Calculated properties

1. single F atom, free-standing graphene, 21.8° tilt grain boundary of 5- and 7-rings: transition-state theory on rev-vdW-DF2 on r2SCAN+rVV10 geometries (remark: not checked against measurements; bonds of the sheet break open; the atom probably desorbs more easily than it passes; rough, by a factor of ten or more; no tunnelling) log10 of the rate of crossing the barrier through the sheet in s⁻¹ (from where it lands, 25 °C) -75.2, log10 of the rate of crossing the barrier through the sheet in s⁻¹ (from where it lands, 400 °C) -26.4
2. one H atom on free-standing graphene with a divacancy rebuilt as three pentagons and three heptagons: transition-state theory on RPBE-D3(0) on r2SCAN+rVV10 geometries (remark: not checked against measurements; bonds of the sheet break open; rough, by a factor of ten or more; no tunnelling) log10 of the rate of crossing the barrier through the sheet in s⁻¹ (from where it lands, 25 °C) -33.7, log10 of the rate of crossing the barrier through the sheet in s⁻¹ (from where it lands, 400 °C) -7.5
3. one Ar atom on free-standing monolayer H-phase WSe2 with the closest cross-face pair of Se vacancies: transition-state theory on rev-vdW-DF2 on r2SCAN+rVV10 geometries (remark: not checked against measurements; bonds of the sheet break open; new bonds form within the sheet; rough, by a factor of ten or more; no tunnelling) log10 of the rate of crossing the barrier through the sheet in s⁻¹ (per opening, from the gas at 1 bar, 25 °C) -88.0, log10 of the rate of crossing the barrier through the sheet in s⁻¹ (per opening, from the gas at 1 bar, 400 °C) -35.6
4. isolated Br atom on free-standing 1L h-BN with a hexagonal six-atom pore whose 6 rim atoms are each bonded to one H: transition-state theory on HSE06-D3(BJ) on r2SCAN+rVV10 geometries (remark: not checked against measurements; the atom probably desorbs more easily than it passes; rough, by a factor of ten or more; no tunnelling) log10 of the rate of crossing the barrier through the sheet in s⁻¹ (from where it lands, 25 °C) -15.1, log10 of the rate of crossing the barrier through the sheet in s⁻¹ (from where it lands, 400 °C) -0.4